Computed values

We ran DFT (PBEsol) on Ga5AlSb6 (Cm) (+5.4% shear strain between [010] and [100]) and found that its strain energy per atom is 6.479 meV atom⁻¹ and its tangential stress is 1.339 GPa.
We ran MACE-MPA-0 (machine-learned potential) on Fe$_2$Co$_3$Ni$_3$ (P4mm) (+0.5% uniaxial strain along [001]) and found that its strain energy per atom is 0.112 meV atom⁻¹ and its uniaxial tensile stress (negative in compression) is 0.657 GPa.
When NiAs-type MgTe (+2% biaxial strain in the (10-10) plane) is calculated with SevenNet-l3i5+D3(BJ) (machine-learned potential), the strain energy per atom is 4.931 meV atom⁻¹ and the mean in-plane stress (negative in compression) is 1.526 GPa.
We ran DFT (PBEsol) on AgY$_2$Ge$_2$ (P4/mbm) (+2% biaxial strain in the (100) plane, other dimensions held) and found that its strain energy per atom is 10.03 meV atom⁻¹ and its mean in-plane stress (negative in compression) is 3.581 GPa.
We ran DFT (PBEsol) on HfZr$_2$NbO$_8$ (P$\bar{4}$m2) (+1.5% biaxial strain in the (110) plane) and found that its strain energy per atom is 5.553 meV atom⁻¹ and its mean in-plane stress (negative in compression) is 5.581 GPa.
We ran MACE-MPA-0 (machine-learned potential) on CaLa$_2$TiO$_6$ (P2$_1$/c) (+1.5% uniaxial strain along [010], other dimensions held) and found that its strain energy per atom is 2.117 meV atom⁻¹ and its uniaxial tensile stress (negative in compression) is 3.237 GPa.
When CdZnSeS (Pmm2) (-3% biaxial strain in the (001) plane, other dimensions held) is calculated with MACE-MPA-0 (machine-learned potential), the strain energy per atom is 16.73 meV atom⁻¹ and the mean in-plane stress (negative in compression) is -3.885 GPa.
We ran PET-OMat-S (machine-learned potential) on Sc$_2$InGaS$_6$ (Cm) (+2% biaxial strain in the (001) plane) and found that its strain energy per atom is 3.926 meV atom⁻¹ and its mean in-plane stress (negative in compression) is 1.379 GPa.
We ran hybrid DFT (HSE06) on Ti$_2$Si$_3$C$_5$ (P3m1) (-1% uniaxial strain along [0001]) (remark: doubtful: it includes the strain energy of another functional's geometry) and found that its strain energy per atom is 0.899 meV atom⁻¹.
When W$_2$MoCrC$_4$ (Pmm2) (-1% biaxial strain in the (001) plane) is calculated with MACE-MPA-0 (machine-learned potential), the strain energy per atom is 4.820 meV atom⁻¹ and the mean in-plane stress (negative in compression) is -7.861 GPa.
When AlGa$_2$P$_3$ (I$\bar{4}$m2) (+2% biaxial strain in the (001) plane) is calculated with SevenNet-l3i5 (machine-learned potential), the strain energy per atom is 5.474 meV atom⁻¹ and the mean in-plane stress (negative in compression) is 2.086 GPa.
When ε-InSe (-0.8% biaxial strain in the (0001) plane) is calculated with PBE+D3(BJ), the strain energy per atom is 0.891 meV atom⁻¹ and the mean in-plane stress (negative in compression) is -0.609 GPa.
We ran DFT (PBEsol) on AgAuF4 (I4/mcm) (+2% biaxial strain in the (001) plane, other dimensions held) and found that its strain energy per atom is 2.410 meV atom⁻¹ and its mean in-plane stress (negative in compression) is 1.823 GPa.
When CuAu-ordered AgInSe2 (P-4m2) (+3% biaxial strain in the (110) plane) is calculated with DFT (LDA), the strain energy per atom is 5.766 meV atom⁻¹ and the mean in-plane stress (negative in compression) is 1.191 GPa.
We ran PET-OMat-S (machine-learned potential) on VPt3 (Pm-3m) (-0.5% biaxial strain in the (111) plane) and found that its strain energy per atom is 1.025 meV atom⁻¹ and its mean in-plane stress (negative in compression) is -2.214 GPa.
We ran DFT (PBE) on LuSi$_2$TaO$_8$ (I$\bar{4}$) (+2.4% biaxial strain in the (001) plane, other dimensions held) and found that its strain energy per atom is 19.47 meV atom⁻¹ and its mean in-plane stress (negative in compression) is 12.92 GPa.
When WMoO6 (P4mm) (+2% biaxial strain in the (001) plane, other dimensions held) is calculated with DFT (LDA), the strain energy per atom is 18.22 meV atom⁻¹ and the mean in-plane stress (negative in compression) is 10.27 GPa.
We ran PET-MAD-S 1.6 (machine-learned potential) on monoclinic CoGe (C2/m) (+3% biaxial strain in the (001) plane) and found that its strain energy per atom is 19.75 meV atom⁻¹ and its mean in-plane stress (negative in compression) is 7.634 GPa.
We ran DFT (PBEsol) on Zn$_2$SnGeO$_6$ (R3) (-0.8% biaxial strain in the (10-10) plane) and found that its strain energy per atom is 1.548 meV atom⁻¹ and its mean in-plane stress (negative in compression) is -2.654 GPa.
We ran SevenNet-0 (machine-learned potential) on HfTi3NbN5 (R3m) (-0.5% biaxial strain in the (0001) plane) and found that its strain energy per atom is 0.452 meV atom⁻¹ and its mean in-plane stress (negative in compression) is -1.389 GPa.
When CdZnCl$_4$ (C2/m) (+4.5% shear strain between [010] and [001]) is calculated with MACE-MPA-0+D3(BJ) (machine-learned potential), the strain energy per atom is 2.879 meV atom⁻¹ and the tangential stress is 0.891 GPa.
We ran MACE-MPA-0 (machine-learned potential) on a freestanding sheet of WSeTe (+4.5% biaxial strain in its plane) and found that its strain energy per atom is 59.20 meV atom⁻¹ and its mean normal membrane stress (tension positive) is 5.704 N/m.
We ran PET-OMAD-S (machine-learned potential) on Sr$_2$HfTiO$_6$ (Fm$\bar{3}$m) (+2% biaxial strain in the (001) plane) and found that its strain energy per atom is 11.18 meV atom⁻¹ and its mean in-plane stress (negative in compression) is 6.765 GPa.
When In$_2$AlN$_3$ (Imm2) (-3.6% uniaxial strain along [001], other dimensions held) is calculated with DFT (PBEsol), the strain energy per atom is 11.81 meV atom⁻¹ and the uniaxial tensile stress (negative in compression) is -7.565 GPa.